Cu3Nb2O8 (P-1), (010) surface, 4.8 Å film by PBEsol (remark: not the ground state) => surface energy 1.27 J/m2
RuCu, (11-20)-oriented film, thickness ~8 Å, Ir replacing the outermost Ru atoms by LDA => density of states within about 0.2 eV of the Fermi level 1.220 states/eV per atom
La4RhPtTe2 (P2/m), V_{La}[0] center (next to 2 Pt, 1 Rh and 3 Te), 32-atom simulation cell, with respect to the elemental phases by optPBE-vdW (remark: doubtful: it includes the strain energy of another functional's geometry) => formation energy 3.26 eV
Ti2Ag5 (I4/mmm) by PBEsol (remark: without LO-TO splitting) => highest zone-center phonon frequency 301 cm-1
Sr3RhIn3Sn2 (P31m), V_{Sn}[0] center, periodic cell with 27 atoms by r2SCAN => mean outward shift of the defect site's first shell of neighbours -0.022 Å, largest shift of a host atom 0.112 Å
ordered Al0.75Ga0.25Sb0.25As0.75 (R3m) by r2SCAN => longitudinal speed of sound in a polycrystal 5.429 km/s, transverse speed of sound in a polycrystal 3.137 km/s, elastic Debye temperature 357.4 K
BaCaC2O6 (P21/m) by HSE06 => formation energy -2.37 eV/atom
AgCuNiSn (Ama2) by LDA (remark: doubtful: it includes the strain energy of another functional's geometry) => formation energy -0.02 eV/atom
YPd5Si (P4/mmm), Si_{Pd}[0] center (11-fold site), periodic cell with 28 atoms by HISS => density of states within about 0.4 eV of the Fermi level 0.227 states/eV per atom
hexagonal Laves phase HfFe2, (10-10)-oriented surface, 12.6 Å thick by MACE-MPA-0 (machine-learned potential) => surface energy 2.34 J/m2
Ra2AsI (R-3m), I_{i}[0] center, periodic cell with 28 atoms by PBEsol (remark: doubtful: differences from other cells or methods may come from unequal k-meshes, smearings or other settings) => largest spin moment on one atom 0.484 μB
MoRuNi (P21/m), (010) surface, 10.6 Å film by BEEF-vdW => density of states within about 0.2 eV of the Fermi level 1.082 states/eV per atom